With DFT (r2SCAN), we obtain for CrMn2AlB4 (Pmmm, #47) an E_form of -0.32 eV per atom.
Calculations on MoTlF6 (Fm-3m, #225) with hybrid DFT (HSE06) yield a largest local spin magnetic moment μ_spin of 0.882 μ_B.
Calculations on Fe4SiGe3 (Cm, #8) (without spin polarization) with DFT-PBEsol yield a unit cell dimension a of 11.23 Å, a cell parameter along the b axis of 3.800 Å, a length of lattice vector c of 4.819 Å, a density ρ of 7.793 g/cc and an average nearest-neighbor distance ⟨d_NN⟩ of 2.357 Å.
Calculations on ThTlAuSe3 (Cmcm, #63) with MACE-MPA-0 (machine-learned potential) yield a lowest ω_opt(Γ) (< 0 if imaginary) of 18.65 cm-1.
Calculations on AuPSe2 (Pm, #6) with r2SCAN+rVV10 (remark: doubtful: the gap is so narrow that the bands may be crossed or inverted) yield a theoretical minimum direct band gap of 0.315 eV.
With HLE17, we obtain for Cr5Ir (P4/mmm) a magnetic moment of 3.31 Bohr magnetons per atom.
With LAK, we obtain for CdHf2Mo (P4/mmm) an average volume per atom of 20.9 A^3/atom.
With DFT-PBEsol, we obtain for strontium hexafluorogermanate (Fm-3m, #225) (remark: without LO-TO splitting) a highest-frequency Γ mode without LO–TO splitting of 654 cm-1.